Computed values

Compound, Symmetry, Case, experiment, Method, Remark, Conduction band minimum below the vacuum level [eV]
α-mercury sulfide(10-10), -, "terminated by half a plane of S over Hg, from the bulk band edges", -, r2SCAN+rVV10, -, 4.5
calcium tungstate (CaWO4), I41/amd, "(101) slab, terminated by Ca over 2 O, from the bulk band edges", -, DFT (r2SCAN), -, 1.8
CaTiTeO6(0001), P312, "terminated by half a plane of Ca over 3 O, from the bulk band edges", -, DFT (r2SCAN), -, 2.6
Bi2Sn3Te6, R-3m, "(0001) surface, ending in Te over Bi, from the bulk band edges", -, hybrid DFT (HSE06), -, 4.2
Cs2MgCl4, Pnma, "(101) surface, ending in half a plane of Cl over half a plane of Cl and CsMg, from the bulk band edges", -, r2SCAN+rVV10, -, 1.8
Fe2TiSi, Fm-3m, "(111) surface, ending in Fe over Si, from the bulk band edges", -, hybrid DFT (HSE06), -, 2.2
Sr2VO(PO4)2(10-1), Cc, "terminated by 2 O over O, from the bulk band edges", -, hybrid DFT (HSE06), -, 4.1
GdNbO4, I41/a, "(112) surface, ending in O over 2 O, from the bulk band edges", -, hybrid DFT (HSE06), -, 2.8
potassium metavanadate (KVO3), Pbcm, "(100) slab, terminated by O over O, V and O, from the bulk band edges", -, hybrid DFT (HSE06), -, 5.0
Mg2B24C(110), P-4n2, "terminated by half a plane of B over Mg, from the bulk band edges", -, DFT (r2SCAN), -, 1.8
PbTe2(100), Pa-3, "terminated by Te over Pb, from the bulk band edges", -, hybrid DFT (HSE06), -, 3.6
Ag2MgSiS4(112), I-4, "terminated by S over 2 S, from the bulk band edges", -, DFT (r2SCAN), -, 4.2
La3BiSe6, Cmc21, "(010) surface, ending in Bi over 3 Se and 3 La, from the bulk band edges", -, hybrid DFT (HSE06), -, 4.0
Sb2TeSe2(0001), R-3m, "terminated by Se over Sb, from the bulk band edges", -, r2SCAN+rVV10, -, 4.8
C10H10Cl4MnN2(22-1), C2/c, "terminated by H (out of HCl) over half a plane of H, Cl (out of HCl) and CH, from the bulk band edges", -, r2SCAN+rVV10, -, 4.3
Ba3Ta2VO9(01-11), P-3m1, "terminated by Ta2VO6 over Ba3O3, from the bulk band edges", -, hybrid DFT (HSE06), "The ionisation energy lies outside the usual range, so it may be wrong", 2.1
AgAlTeS(110), I212121, "terminated by AgAlTe2 over S, from the bulk band edges", -, hybrid DFT (HSE06), -, 4.1
MnV2O6, C2/c, "(100) surface, ending in O over O, V and O, from the bulk band edges", -, hybrid DFT (HSE06), -, 5.9
Ba2CaIn2P4(001), C2/m, "terminated by Ba over P, from the bulk band edges", -, hybrid DFT (HSE06), "The ionisation energy lies outside the usual range, so it may be wrong", 0.8
rubidium tetracyanoplatinate (Rb2Pt(CN)4), Imma, "(101) slab, terminated by N over Rb, from the bulk band edges", -, DFT (r2SCAN), -, 3.5
Tl2Fe3S4(110), Ibam, "terminated by Tl over 2 S, from the bulk band edges", -, DFT (r2SCAN), -, 3.9
ordered Ge0.4375Si0.5625(1-20), P1, "terminated by Ge4Si4 over Ge3Si5, from the bulk band edges", -, hybrid DFT (HSE06), -, 4.0
tetragonal LaBiOS2(001), -, "terminated by S over Bi, from the bulk band edges", -, hybrid DFT (HSE06), -, 4.2
Ba3(CO3)Cl4(010), Pnma, "terminated by Cl over Ba and O, from the bulk band edges", -, DFT (r2SCAN), -, 0.3
BST50 (BaSrTi2O6), I4mm, "(100) slab, terminated by half a plane of O over BaSrTi2O2, from the bulk band edges", -, hybrid DFT (HSE06), -, 3.6
Mg2C, Fm-3m, "(110) surface, ending in Mg2C over Mg2C, from the bulk band edges", -, hybrid DFT (HSE06), -, 2.9
Ba2ZnF6, I4/mmm, "(103) surface, ending in half a plane of F over F and F, from the bulk band edges", -, hybrid DFT (HSE06), -, 1.2
SrHfO3, Cmcm, "(010) surface, ending in Sr2O2 over O, from the bulk band edges", -, DFT (r2SCAN), -, -0.2
Li4SeO5(110), C2/c, "terminated by Li over O, from the bulk band edges", -, DFT (r2SCAN), -, 2.5
Ca4RuO6(10-11), R-3c, "terminated by Ca over O, from the bulk band edges", -, hybrid DFT (HSE06), -, 2.0
Aurivillius-phase strontium bismuth tantalate(110), Cmc21, "terminated by O over BiO and TaO, from the bulk band edges", "SrBi2Ta2O9 (Cmc21): electron affinity = 3.4 eV (film, XPS)", hybrid DFT (HSE06), -, 3.7
Sc2(HPO3)3(10-11), P63/m, "terminated by H over O and ScPO2, from the bulk band edges", -, hybrid DFT (HSE06), -, 1.8